Calculated properties

Q: What does r2SCAN shifted to the HSE06 gap give for Li$_{4}$Pb$_{3}$O$_{8}$ (R-3m)?
A: The theoretical blueshift of the absorption onset from the bandgap is 0.63 eV, the direct absorption onset at α = 10 μm⁻¹ is 3.63 eV, the direct absorption coefficient at 589 nm is 0.00 per μm and the ideal PCE at 0.5 μm absorber thickness (direct transitions only) is 3.9 %.

Q: What does r2SCAN+rVV10 shifted to the HSE06 gap give for K$_{3}$In$_{4}$Br$_{8}$ (C2/m)?
A: The theoretical blueshift of the absorption onset from the bandgap is 0.08 eV, the direct absorption onset at α = 10 μm⁻¹ is 0.95 eV, the direct absorption coefficient at 589 nm is 0.76 per μm and the ideal PCE at 0.5 μm absorber thickness (direct transitions only) is 7.7 %.

Task: estimate the r2SCAN result for Ti6Ni5Zn (C2/m).
Answer: N_3d(E$_{F}$) of Ti in states/(eV·Ti atom) 0.90, N_3d(E$_{F}$) of Ni in states/(eV·Ni atom) 0.42 and N_3d(E$_{F}$) of Zn in states/(eV·Zn atom) 0.020

Q: What does r2SCAN give for Y$_{5}$PtGa$_{2}$ (Pbam)?
A: The electron occupation of the 4p subshell per gallium atom is 2.6 and the normalized first moment of the occupied Ga 4p projected density of states about E$_{F}$ is -1.39 eV.